Relaxed structures from a DFT study of an α-In2Se3-type monolayer of GaInSe2Te (Se-Ga-Te-In-Se from the bottom)

They can include metastable forms, forms that only their symmetry keeps from distorting, and reference structures, such as a clean host or a free molecule. Many lattices were held, and may come from another functional.

A free-standing sheet (1 Ga, 1 In, 2 Se and 1 Te atoms), relaxed in r2SCAN+rVV10:
5
Lattice="3.4641 -2 0 3.4641 2 0 0 0 21" pbc="T T F"
Se 5.543 0 7.309
Ga 0.924 0 8.448
Te 3.233 0 10.409
In 5.543 0 12.507
Se 0.924 0 13.828

A free-standing sheet (1 Ga, 1 In, 2 Se and 1 Te atoms), relaxed in r2SCAN+rVV10:
5
Lattice="3.4641 -2 0 3.4641 2 0 0 0 21" pbc="T T F"
Se 5.081 0.8 7.05
Ga 3.927 -1.2 8.235
Te 2.771 0.8 9.972
In 2.771 0.8 12.692
Se 5.081 0.8 13.962

A free-standing sheet (1 Ga, 1 In, 2 Se and 1 Te atoms), relaxed in r2SCAN+rVV10:
5
Lattice="3.4641 -2 0 3.4641 2 0 0 0 21" pbc="T T F"
Se 6.909 0 7.115
Ga 2.289 0 8.151
Te 2.316 0 10.688
In 4.636 0 12.607
Se 0.016 0 13.939

A free-standing sheet (1 Ga, 1 In, 2 Se and 1 Te atoms), relaxed in r2SCAN+rVV10 with the lattice free:
5
Lattice="3.3764 -1.9494 0 3.3764 1.9494 0 0 0 21" pbc="T T F"
Se 5.402 0 7.255
Ga 0.9 0 8.427
Te 3.151 0 10.4
In 5.402 0 12.525
Se 0.9 0 13.894

A free-standing sheet (1 Ga, 1 In, 2 Se and 1 Te atoms), relaxed in r2SCAN+rVV10 with the lattice free:
5
Lattice="3.4645 -1.9996 0 3.4645 1.9996 0 0 0 21" pbc="T T F"
Se 6.907 0 7.115
Ga 2.287 0 8.152
Te 2.316 0 10.688
In 4.639 0 12.607
Se 0.018 0 13.938

A free-standing sheet (1 Ga, 1 In, 2 Se and 1 Te atoms), relaxed in r2SCAN+rVV10 with the lattice free:
5
Lattice="3.4678 -2.0021 0 3.4678 2.0021 0 0 0 21" pbc="T T F"
Se 2.774 0 7.097
Ga 5.086 0 8.125
Te 5.086 0 10.66
In 2.774 0 12.577
Se 0.462 0 13.906

A free-standing sheet (1 Ga, 1 In, 2 Se and 1 Te atoms), relaxed in r2SCAN+rVV10 with the lattice free:
5
Lattice="3.4314 -1.9811 0 3.4314 1.9811 0 0 0 21" pbc="T T F"
Se 5.033 0.792 7.178
Ga 3.889 -1.189 8.372
Te 2.745 0.792 10.119
In 2.745 0.792 12.837
Se 5.033 0.792 14.128

A free-standing sheet (1 Ga, 1 In, 2 Se and 1 Te atoms), relaxed in r2SCAN+rVV10 while held at one point of the path of reversal:
5
Lattice="3.4641 -2 0 3.4641 2 0 0 0 21" pbc="T T F"
Se 5.543 0 7.308
Ga 0.924 0 8.432
Te 3.233 0 10.435
In 5.543 0 12.497
Se 0.924 0 13.828

A free-standing sheet (1 Ga, 1 In, 2 Se and 1 Te atoms), relaxed in r2SCAN+rVV10 while held at one point of the path of reversal:
5
Lattice="3.4641 -2 0 3.4641 2 0 0 0 21" pbc="T T F"
Se 2.619 -1.355 7.04
Ga 1.433 0.694 8.092
Te 2.509 0.056 10.327
In 5.378 -0.669 12.683
Se 4.226 1.274 13.974

A free-standing sheet (1 Ga, 1 In, 2 Se and 1 Te atoms), relaxed in r2SCAN+rVV10 while held at one point of the path of reversal:
5
Lattice="3.4641 -2 0 3.4641 2 0 0 0 21" pbc="T T F"
Se 1.475 0.696 7.056
Ga 3.784 0.696 8.091
Te 3.668 0.832 10.622
In 2.464 -1.11 12.547
Se 4.776 -1.115 13.879

A free-standing sheet (1 Ga, 1 In, 2 Se and 1 Te atoms), relaxed in r2SCAN:
5
Lattice="3.4816 -2.0101 0 3.4816 2.0101 0 0 0 21" pbc="T T F"
Se 5.571 0 7.308
Ga 0.928 0 8.441
Te 3.25 0 10.41
In 5.571 0 12.514
Se 0.928 0 13.826

A free-standing sheet (1 Ga, 1 In, 2 Se and 1 Te atoms), relaxed in r2SCAN:
5
Lattice="3.4816 -2.0101 0 3.4816 2.0101 0 0 0 21" pbc="T T F"
Se 5.086 0.766 7.053
Ga 3.924 -1.246 8.234
Te 2.781 0.796 9.973
In 2.809 0.848 12.699
Se 5.129 0.846 13.959

A free-standing sheet (1 Ga, 1 In, 2 Se and 1 Te atoms), relaxed in r2SCAN:
5
Lattice="3.4816 -2.0101 0 3.4816 2.0101 0 0 0 21" pbc="T T F"
Se 6.956 0 7.118
Ga 2.313 0 8.149
Te 2.323 0 10.69
In 4.649 0 12.609
Se 0.007 0 13.934

A free-standing sheet (1 Ga, 1 In, 2 Se and 1 Te atoms), relaxed in r2SCAN:
5
Lattice="3.4816 -2.0101 0 3.4816 2.0101 0 0 0 21" pbc="T T F"
Se 2.785 0 7.099
Ga 5.106 0 8.123
Te 5.106 0 10.663
In 2.785 0 12.582
Se 0.464 0 13.905

A free-standing sheet (1 Ga, 1 In, 2 Se and 1 Te atoms), relaxed in r2SCAN with the lattice free:
5
Lattice="3.3917 -1.9582 0 3.3917 1.9582 0 0 0 21" pbc="T T F"
Se 5.427 0 7.254
Ga 0.904 0 8.42
Te 3.166 0 10.401
In 5.427 0 12.532
Se 0.904 0 13.893

A free-standing sheet (1 Ga, 1 In, 2 Se and 1 Te atoms), relaxed in r2SCAN with the lattice free:
5
Lattice="3.478 -2.0106 0 3.4791 2.0129 0 0 0 21" pbc="T T F"
Se 3.498 -1.97 7.118
Ga 2.339 0.043 8.149
Te 2.31 -0.011 10.69
In 4.621 -0.035 12.61
Se 3.464 1.979 13.934

A free-standing sheet (1 Ga, 1 In, 2 Se and 1 Te atoms), relaxed in r2SCAN with the lattice free:
5
Lattice="3.4835 -2.0092 0 3.4835 2.0092 0 0 0 21" pbc="T T F"
Se 6.959 0 7.118
Ga 2.314 0 8.149
Te 2.327 0 10.69
In 4.651 0 12.61
Se 0.005 0 13.934

A free-standing sheet (1 Ga, 1 In, 2 Se and 1 Te atoms), relaxed in r2SCAN with the lattice free:
5
Lattice="3.4853 -2.0122 0 3.4853 2.0122 0 0 0 21" pbc="T T F"
Se 2.788 0 7.101
Ga 5.112 0 8.123
Te 5.112 0 10.664
In 2.788 0 12.581
Se 0.465 0 13.902

A free-standing sheet (1 Ga, 1 In, 2 Se and 1 Te atoms), relaxed in r2SCAN with the lattice free:
5
Lattice="3.4501 -1.9919 0 3.4501 1.9919 0 0 0 21" pbc="T T F"
Se 5.06 0.797 7.18
Ga 3.91 -1.195 8.369
Te 2.76 0.797 10.117
In 2.76 0.797 12.841
Se 5.06 0.797 14.122

A free-standing sheet (1 Ga, 1 In, 2 Se and 1 Te atoms), relaxed in r2SCAN while held at one point of the path of reversal:
5
Lattice="3.4816 -2.0101 0 3.4816 2.0101 0 0 0 21" pbc="T T F"
Se 5.571 0 7.306
Ga 0.928 0 8.426
Te 3.25 0 10.438
In 5.571 0 12.504
Se 0.928 0 13.826

A free-standing sheet (1 Ga, 1 In, 2 Se and 1 Te atoms), relaxed in r2SCAN while held at one point of the path of reversal:
5
Lattice="3.4816 -2.0101 0 3.4816 2.0101 0 0 0 21" pbc="T T F"
Se 2.692 -1.284 7.014
Ga 1.501 0.773 8.054
Te 2.49 0.09 10.314
In 5.357 -0.769 12.722
Se 4.207 1.189 13.999

A free-standing sheet (1 Ga, 1 In, 2 Se and 1 Te atoms), relaxed in PBEsol with the lattice free:
5
Lattice="3.4538 -1.9941 0 3.4538 1.9941 0 0 0 21" pbc="T T F"
Se 0 0 7.181
Ga 2.303 0 8.23
Te 2.303 0 10.773
In 4.605 0 12.669
Se 0 0 14.007

A free-standing sheet (1 Ga, 1 In, 2 Se and 1 Te atoms), relaxed in PBEsol:
5
Lattice="3.4538 -1.9941 0 3.4538 1.9941 0 0 0 21" pbc="T T F"
Se 5.526 0 7.325
Ga 0.921 0 8.471
Te 3.224 0 10.405
In 5.526 0 12.485
Se 0.921 0 13.813

A free-standing sheet (1 Ga, 1 In, 2 Se and 1 Te atoms), relaxed in PBEsol:
5
Lattice="3.4538 -1.9941 0 3.4538 1.9941 0 0 0 21" pbc="T T F"
Se 0.076 0.029 7.094
Ga 2.378 0.029 8.142
Te 2.277 -0.01 10.683
In 4.541 -0.025 12.583
Se 6.846 -0.023 13.92

A free-standing sheet (1 Ga, 1 In, 2 Se and 1 Te atoms), relaxed in PBEsol:
5
Lattice="3.4538 -1.9941 0 3.4538 1.9941 0 0 0 21" pbc="T T F"
Se 5.065 0.797 7.054
Ga 3.913 -1.199 8.244
Te 2.762 0.798 9.957
In 2.765 0.799 12.679
Se 5.068 0.799 13.958

A free-standing sheet (1 Ga, 1 In, 2 Se and 1 Te atoms), relaxed in PBEsol:
5
Lattice="3.4538 -1.9941 0 3.4538 1.9941 0 0 0 21" pbc="T T F"
Se 6.703 0 7.113
Ga 2.099 0 8.158
Te 2.377 0 10.69
In 4.777 0 12.601
Se 0.162 0 13.938

A free-standing sheet (1 Ga, 1 In, 2 Se and 1 Te atoms), relaxed in PBEsol:
5
Lattice="3.4538 -1.9941 0 3.4538 1.9941 0 0 0 21" pbc="T T F"
Se 2.763 0 7.094
Ga 5.066 0 8.137
Te 5.066 0 10.678
In 2.763 0 12.573
Se 0.461 0 13.909

A free-standing sheet (1 Ga, 1 In, 2 Se and 1 Te atoms), relaxed in PBEsol with the lattice free:
5
Lattice="3.3589 -1.9393 0 3.3589 1.9393 0 0 0 21" pbc="T T F"
Se 5.374 0 7.256
Ga 0.896 0 8.44
Te 3.135 0 10.398
In 5.374 0 12.512
Se 0.896 0 13.894

A free-standing sheet (1 Ga, 1 In, 2 Se and 1 Te atoms), relaxed in PBEsol with the lattice free:
5
Lattice="3.4613 -1.9871 0 3.4613 1.9871 0 0 0 21" pbc="T T F"
Se 6.696 0 7.113
Ga 2.08 0 8.158
Te 2.395 0 10.686
In 4.806 0 12.602
Se 0.175 0 13.94

A free-standing sheet (1 Ga, 1 In, 2 Se and 1 Te atoms), relaxed in PBEsol with the lattice free:
5
Lattice="3.4592 -1.9972 0 3.4592 1.9972 0 0 0 21" pbc="T T F"
Se 2.767 0 7.098
Ga 5.073 0 8.137
Te 5.073 0 10.679
In 2.767 0 12.572
Se 0.461 0 13.905

A free-standing sheet (1 Ga, 1 In, 2 Se and 1 Te atoms), relaxed in PBEsol with the lattice free:
5
Lattice="3.4194 -1.9742 0 3.4194 1.9742 0 0 0 21" pbc="T T F"
Se 5.015 0.79 7.179
Ga 3.875 -1.185 8.379
Te 2.736 0.79 10.104
In 2.736 0.79 12.823
Se 5.015 0.79 14.125

A free-standing sheet (1 Ga, 1 In, 2 Se and 1 Te atoms), relaxed in PBEsol while held at one point of the path of reversal:
5
Lattice="3.4538 -1.9941 0 3.4538 1.9941 0 0 0 21" pbc="T T F"
Se 5.526 0 7.322
Ga 0.921 0 8.452
Te 3.224 0 10.44
In 5.526 0 12.473
Se 0.921 0 13.812

A free-standing sheet (1 Ga, 1 In, 2 Se and 1 Te atoms), relaxed in PBEsol while held at one point of the path of reversal:
5
Lattice="3.4538 -1.9941 0 3.4538 1.9941 0 0 0 21" pbc="T T F"
Se 5.701 0.139 7.217
Ga 1.065 0.175 8.327
Te 2.761 -0.034 10.348
In 5.623 -0.13 12.466
Se 0.969 -0.15 13.796

A free-standing sheet (1 Ga, 1 In, 2 Se and 1 Te atoms), relaxed in PBEsol while held at one point of the path of reversal:
5
Lattice="3.4538 -1.9941 0 3.4538 1.9941 0 0 0 21" pbc="T T F"
Se 1.456 0.663 7.05
Ga 3.758 0.664 8.096
Te 3.66 0.846 10.634
In 2.47 -1.083 12.539
Se 4.775 -1.09 13.877

A free-standing sheet (1 Ga, 1 In, 2 Se and 1 Te atoms), relaxed in LDA with the lattice free:
5
Lattice="3.422 -1.9757 0 3.422 1.9757 0 0 0 21" pbc="T T F"
Se 0 0 7.206
Ga 2.281 0 8.245
Te 2.281 0 10.769
In 4.563 0 12.654
Se 0 0 13.986

A free-standing sheet (1 Ga, 1 In, 2 Se and 1 Te atoms), relaxed in LDA:
5
Lattice="3.422 -1.9757 0 3.422 1.9757 0 0 0 21" pbc="T T F"
Se 5.475 0 7.35
Ga 0.913 0 8.488
Te 3.194 0 10.405
In 5.475 0 12.468
Se 0.913 0 13.79

A free-standing sheet (1 Ga, 1 In, 2 Se and 1 Te atoms), relaxed in LDA:
5
Lattice="3.422 -1.9757 0 3.422 1.9757 0 0 0 21" pbc="T T F"
Se 0.085 0.03 7.117
Ga 2.364 0.029 8.155
Te 2.251 -0.011 10.677
In 4.493 -0.024 12.566
Se 6.777 -0.023 13.897

A free-standing sheet (1 Ga, 1 In, 2 Se and 1 Te atoms), relaxed in LDA:
5
Lattice="3.422 -1.9757 0 3.422 1.9757 0 0 0 21" pbc="T T F"
Se 5.019 0.79 7.077
Ga 3.878 -1.186 8.259
Te 2.737 0.791 9.962
In 2.738 0.791 12.664
Se 5.02 0.791 13.935

A free-standing sheet (1 Ga, 1 In, 2 Se and 1 Te atoms), relaxed in LDA:
5
Lattice="3.422 -1.9757 0 3.422 1.9757 0 0 0 21" pbc="T T F"
Se 6.575 0 7.143
Ga 2.014 0 8.174
Te 2.382 0 10.678
In 4.787 0 12.587
Se 0.21 0 13.918

A free-standing sheet (1 Ga, 1 In, 2 Se and 1 Te atoms), relaxed in LDA:
5
Lattice="3.422 -1.9757 0 3.422 1.9757 0 0 0 21" pbc="T T F"
Se 2.738 0 7.118
Ga 5.019 0 8.15
Te 5.019 0 10.672
In 2.738 0 12.556
Se 0.456 0 13.886

A free-standing sheet (1 Ga, 1 In, 2 Se and 1 Te atoms), relaxed in LDA with the lattice free:
5
Lattice="3.329 -1.922 0 3.329 1.922 0 0 0 21" pbc="T T F"
Se 5.326 0 7.277
Ga 0.888 0 8.451
Te 3.107 0 10.4
In 5.326 0 12.498
Se 0.888 0 13.875

A free-standing sheet (1 Ga, 1 In, 2 Se and 1 Te atoms), relaxed in LDA with the lattice free:
5
Lattice="3.4267 -1.9685 0 3.4267 1.9685 0 0 0 21" pbc="T T F"
Se 6.562 0 7.143
Ga 1.991 0 8.175
Te 2.399 0 10.673
In 4.815 0 12.589
Se 0.226 0 13.921

A free-standing sheet (1 Ga, 1 In, 2 Se and 1 Te atoms), relaxed in LDA with the lattice free:
5
Lattice="3.4276 -1.9789 0 3.4276 1.9789 0 0 0 21" pbc="T T F"
Se 2.742 0 7.121
Ga 5.027 0 8.151
Te 5.027 0 10.673
In 2.742 0 12.555
Se 0.457 0 13.882

A free-standing sheet (1 Ga, 1 In, 2 Se and 1 Te atoms), relaxed in LDA with the lattice free:
5
Lattice="3.3877 -1.9559 0 3.3877 1.9559 0 0 0 21" pbc="T T F"
Se 4.969 0.782 7.202
Ga 3.839 -1.174 8.395
Te 2.71 0.782 10.11
In 2.71 0.782 12.809
Se 4.969 0.782 14.104

A free-standing sheet (1 Ga, 1 In, 2 Se and 1 Te atoms), relaxed in LDA while held at one point of the path of reversal:
5
Lattice="3.422 -1.9757 0 3.422 1.9757 0 0 0 21" pbc="T T F"
Se 5.475 0 7.347
Ga 0.913 0 8.47
Te 3.194 0 10.437
In 5.475 0 12.456
Se 0.913 0 13.79

A free-standing sheet (1 Ga, 1 In, 2 Se and 1 Te atoms), relaxed in LDA while held at one point of the path of reversal:
5
Lattice="3.422 -1.9757 0 3.422 1.9757 0 0 0 21" pbc="T T F"
Se 5.629 0.122 7.247
Ga 1.042 0.157 8.357
Te 2.773 -0.035 10.348
In 5.566 -0.114 12.445
Se 0.959 -0.129 13.767

A free-standing sheet (1 Ga, 1 In, 2 Se and 1 Te atoms), relaxed in LDA while held at one point of the path of reversal:
5
Lattice="3.422 -1.9757 0 3.422 1.9757 0 0 0 21" pbc="T T F"
Se 4.999 -1.048 7.079
Ga 3.856 0.927 8.111
Te 3.581 0.733 10.618
In 2.336 -1.3 12.526
Se 1.197 0.687 13.857

A free-standing sheet (3 Ga, 3 In, 6 Se and 3 Te atoms), loosely relaxed in r2SCAN+rVV10:
15
Lattice="10.3923 -6 0 3.4641 2 0 0 0 21" pbc="T T F"
Se 6.689 -3.396 6.706
Se 10.336 -5.4 6.837
Se 3.312 -1.566 7.411
Ga 9.087 -3.488 7.472
Ga 5.646 -1.611 8.022
Ga 10.469 -5.785 9.146
Te 8.758 -4.036 10.005
Te 2.454 0.038 10.28
Te 5.984 -1.942 10.776
In 8.668 -2.34 12.34
In 12.129 -4.631 12.648
In 5.221 -0.659 13.177
Se 11.009 -2.511 13.623
Se 4 1.452 14.05
Se 7.578 -0.738 14.304

A free-standing sheet (1 Ga, 1 In, 2 Se and 1 Te atoms), loosely relaxed in r2SCAN+rVV10:
5
Lattice="3.4641 -2 0 3.4641 2 0 0 0 21" pbc="T T F"
Se 2.8 -0.005 7.096
Ga 5.109 -0.005 8.122
Te 5.105 0.007 10.658
In 2.794 0.007 12.579
Se 0.484 0.006 13.908
